Calculated properties

When spinel Ge3N4 ((110) biaxial strain, ε∥ = -2.4%, ε⊥ = 0) is calculated with HSE06, the mean distance to the nearest neighbour is 1.877 Å, the shortest distance from N to its first shell of neighbours is 1.842 Å and the longest distance from N to its first shell of neighbours is 1.960 Å. We ran HSE06 on chalcopyrite AgGaSe2 ([110]–[001] shear strain: +2.25%) and found that its mean distance to the nearest neighbour is 2.479 Å, its shortest distance from Ag to its first shell of neighbours is 2.656 Å and its longest distance from Ag to its first shell of neighbours is 2.673 Å. We ran PBEsol on RbInS2 in #166 (cell parameters taken from RbRhS2) and found that its mean distance to the nearest neighbour is 2.650 Å and its mean distance from the In site to its 6 nearest neighbours is 2.543 Å. When TiNb3Pd12 in #164 (cell parameters taken from Zr3TiPd12) is calculated with r2SCAN, the mean distance to the nearest neighbour is 2.795 Å and the mean distance from the Nb site to its 12 nearest neighbours is 2.810 Å.